Simulation summary

Crystal  Case  Theory  Remark  Result
a-HfO$_{2}$ with an OH site density of 6.7 sites/nm²  tris(methylcyclopentadienyl)yttrium adsorbed on a full inhibitor layer of butanethiol (bound by BuSH + OH* → C4H9S* + H2O; 3.3 per nm²), in-plane cell area 1.19 nm²  transition-state theory on ωB97M-V//r²SCAN+rVV10  not checked against measurements; crowded by its periodic images; one patch of a glass that a learned potential made; with estimated vibrations  activation energy of non-dissociative desorption at 250 °C (Arrhenius) 1.00 eV; log10 of the rate coefficient for molecular desorption in s⁻¹ at 150 °C 6.3; log10 of the rate coefficient for molecular desorption in s⁻¹ at 250 °C 8.6; log10 of the rate coefficient for molecular desorption in s⁻¹ at 350 °C 10.1
amorphous WO3 with 4.1 OH per nm² (a model of tungsten's native oxide), carrying the product of O-H* + MoO2Br2 → O-MoO2Br* + HBr  reaction MoO2Br* + H2 → MoHOBr(OH)*, 1.46 nm² cell  HSE06-D3(BJ)//r²SCAN+rVV10  not checked against measurements; one patch of a glass that a learned potential made  activation barrier from the adsorbed state 1.44 eV; E$_{TS}$ relative to the separated reactants 1.30 eV; adsorbed-product state energy with respect to the isolated reactants 0.06 eV
Cu(111) (clean surface)  reaction [C4H7O2]* + Hf(NMe2)4 → NMe2* + [C4H7O2]Hf(NMe2)3* (Hf(NMe2)4 = tetrakis(dimethylamido)hafnium) at a full inhibitor layer of butanoic acid (bound by nPrCOOH → C4H7O2* + ½ H2; 6.1 per nm²), lateral cell area 1.48 nm², under 10 Pa of gas  transition-state theory on r²SCAN+rVV10  not checked against measurements; a surface atom is drawn up, over an unknown barrier; from a constrained structure, not a true saddle; the final products' energy is unknown; with estimated vibrations  base-10 logarithm of the per-site net rate in s⁻¹ at 150 °C, assuming no competing reactions -43.8; base-10 logarithm of the per-site net rate in s⁻¹ at 250 °C, assuming no competing reactions -36.5; base-10 logarithm of the per-site net rate in s⁻¹ at 350 °C, assuming no competing reactions -31.5
Mo native oxide, modeled as a-MoO$_{3}$ with 4.1 OH/nm²  reaction O-H* + MoO2Cl2 → O-MoO2Cl* + HCl at a full inhibitor layer of pyridine (bound by pyridine → C5H4N* + H*; 2.0 per nm²), in-plane cell area 1.46 nm²  optB88-vdW//r²SCAN+rVV10  not checked against measurements; from a constrained structure, not a true saddle; one patch of a glass that a learned potential made  E$_{TS}$ relative to the separated reactants -1.06 eV; E$_{TS}$(inhibited) − E$_{TS}$(uninhibited), each at its best site -1.06 eV
W(110) (clean surface)  reaction C4H9S* → C4H9* + S* at a full inhibitor layer of butanethiol (bound by BuSH → C4H9S* + ½ H2; 6.1 per nm²), in-plane cell area 1.48 nm²  transition-state theory on rev-vdW-DF2//r²SCAN+rVV10  r2SCAN+rVV10 missed its lab check on layers' densities and losses; with estimated vibrations  Arrhenius parameter E$_{a}$ for the forward rate constant at 250 °C 0.43 eV; log10 of the forward rate constant in s⁻¹ at 250 °C 8.9; log10 of the forward rate per site in s⁻¹ at 250 °C, ignoring the reverse reaction 8.9
amorphous Al2O3 with 7.2 F per nm²  HfCl4 adsorbed on a full inhibitor layer of aniline (bound by aniline → aniline*; 0.9 per nm²), 1.11 nm² cell  transition-state theory on HSE06-D3(BJ)//r²SCAN+rVV10  not checked against measurements; one patch of a glass that a learned potential made; the slab has a lower form; with estimated vibrations  activation energy of non-dissociative desorption at 250 °C (Arrhenius) 1.41 eV; log10 of the rate coefficient for molecular desorption in s⁻¹ at 150 °C 1.4; log10 of the rate coefficient for molecular desorption in s⁻¹ at 250 °C 4.6; log10 of the rate coefficient for molecular desorption in s⁻¹ at 350 °C 6.7
clean TiN(100) surface  reaction Ru(cymene)(chd) → Ru(cymene)* + chd* (Ru(cymene)(chd) = (1,3-cyclohexadiene)(p-cymene)ruthenium) at a full inhibitor layer of bis(dimethylamino)dimethylsilane (bound by SiMe2(NMe2)2 → SiC4H12N* + C2H6N*; 1.1 per nm²), less one molecule per cell,, lateral cell area 1.78 nm², under 10 Pa of gas  transition-state theory on rev-vdW-DF2//r²SCAN+rVV10  not checked against measurements; with estimated vibrations  Arrhenius activation energy of the reaction from the adsorbed state at 250 °C 1.20 eV; common logarithm of the forward reaction rate coefficient (per second, from the adsorbed state) at 250 °C 1.0; log10 k$_{r}$ (reverse reaction, k$_{r}$ in s⁻¹) at 250 °C -5.8; base-10 logarithm of the reactive sticking coefficient, 250 °C -8.2
amorphous SiO2 with 4.1 F per nm²  reaction Mo(PhEt)2 → Mo(PhEt)* + PhEt (Mo(PhEt)2 = bis(ethylbenzene)molybdenum), 1.45 nm² cell  rev-vdW-DF2//r²SCAN+rVV10  r2SCAN+rVV10 missed its lab check on barriers; a lower path may exist; one patch of a glass that a learned potential made; the products lie above the transition state; the slab has a lower form  activation barrier from the adsorbed state 2.06 eV
bare Mo(110)  Mo(CO)6 adsorbed on a full inhibitor layer of iodoethane (bound by EtI → C2H5* + I*; 2.6 per nm²), less one molecule per cell,, 1.54 nm² cell  r²SCAN+rVV10  not checked against measurements; it binds more strongly between the inhibitors  molecular adsorption energy (negative if bound) -0.68 eV
Si(100)-(2×1), with one OH and one H on each dimer, and every OH on the same side of the row  reaction O-H* + RuCp2 → O-Ru(C5H5)* + CpH (RuCp2 = bis(cyclopentadienyl)ruthenium), 1.18 nm² cell  HSE06-D3(BJ)//r²SCAN+rVV10  r2SCAN+rVV10 missed its lab check on barriers  activation barrier from the adsorbed state 2.39 eV; E$_{TS}$ relative to the separated reactants 1.51 eV
Ru(0001) (clean surface)  reaction Ru(tmm)(CO)3 → Ru(tmm)(CO)2* + CO* (Ru(tmm)(CO)3 = tricarbonyl(trimethylenemethane)ruthenium) at a full inhibitor layer of (dimethylamino)dimethyl(octyl)silane (bound by SiMe2(nOct)(NMe2) → SiC12H28N* + ½ H2; 1.9 per nm²), in-plane cell area 1.57 nm²  optB88-vdW//r²SCAN+rVV10  not checked against measurements; the top may be a constrained point on the way into the layer  E$_{TS}$ relative to the separated reactants -0.62 eV; E$_{TS}$(inhibited) − E$_{TS}$(uninhibited), each at its best site 2.53 eV
amorphous Si$_{3}$N$_{4}$ surface with 4.3 NH$_{2}$ nm⁻² and 4.3 NH nm⁻²  reaction [C2H4S2]H* + Hf(NMe2)4 → [C2H4S2]Hf(NMe2)3* + HNMe2 (Hf(NMe2)4 = tetrakis(dimethylamido)hafnium) at a full inhibitor layer of 1,2-ethanedithiol (bound by ethanedithiol + NH2* → C2H5S2* + NH3; 3.4 per nm²), lateral cell area 1.16 nm², under 10 Pa of gas  transition-state theory on r²SCAN+rVV10  not checked against measurements; its edge-sharing tetrahedra may be unusually reactive; one patch of a glass that a learned potential made; the reference layer relaxed to a lower form; the slab has a lower form; with estimated vibrations  k$_{B}$ T² d ln k$_{des}$/dT for the gaseous product at 250 °C 0.63 eV; log10 of the frequency factor for desorption of the gaseous product in s⁻¹ at 250 °C 18.8; common logarithm of k$_{des}$ in s⁻¹ for the volatile product at 250 °C 12.7
wurtzite CoO(0001) with 5.7 bridging OH per nm² (a model of cobalt's native oxide)  reaction Mo(NtBu)2(NMe2)2 → Mo(NtBu)2(NMe2)* + NMe2* (Mo(NtBu)2(NMe2)2 = bis(tert-butylimido)bis(dimethylamido)molybdenum), 1.40 nm² cell  r²SCAN+rVV10  not checked against measurements  adsorbed-product state energy with respect to the isolated reactants -1.50 eV
Si$_{0.5}$Ge$_{0.5}$(100)(2×1) at 1 ML H coverage (one H on each dimer atom)  reaction Si-H* + GeCl4 → Si-Cl* + GeHCl3, lateral cell area 1.22 nm², under 10 Pa of gas  transition-state theory on rev-vdW-DF2//r²SCAN+rVV10  this method missed its lab check on sticking probabilities; one random arrangement of the alloy; with estimated vibrations  common logarithm of the forward reaction rate coefficient (per second, from the adsorbed state) at 250 °C 1.7
Co(0001) (clean surface)  reaction CoCp(CO)2 → Co(C5H5)(CO)* + CO* (CoCp(CO)2 = dicarbonyl(cyclopentadienyl)cobalt), lateral cell area 0.84 nm², under 10 Pa of gas  transition-state theory on rev-vdW-DF2//r²SCAN+rVV10  this method missed its lab check on sticking probabilities; with estimated vibrations  Arrhenius activation energy of the reaction from the adsorbed state at 250 °C 0.14 eV; common logarithm of the forward reaction rate coefficient (per second, from the adsorbed state) at 250 °C 11.9; log10 k$_{r}$ (reverse reaction, k$_{r}$ in s⁻¹) at 250 °C 8.7; base-10 logarithm of the reactive sticking coefficient, 250 °C 0.0
GaN(0001) with 3/4 ML OH and 1/4 ML H$_{2}$O on the top-layer Ga atoms  tricarbonyl(trimethylenemethane)ruthenium adsorbed, in-plane cell area 1.05 nm²  transition-state theory on r²SCAN+rVV10  not checked against measurements; the polar slab has an unscreened field; the slab has a lower form  activation energy of non-dissociative desorption at 250 °C (Arrhenius) 0.42 eV; log10(ν$_{des}$ / s⁻¹) for desorption of the intact molecule at 250 °C 17.0; log10 of the rate coefficient for molecular desorption in s⁻¹ at 150 °C 11.9; log10 of the rate coefficient for molecular desorption in s⁻¹ at 250 °C 12.9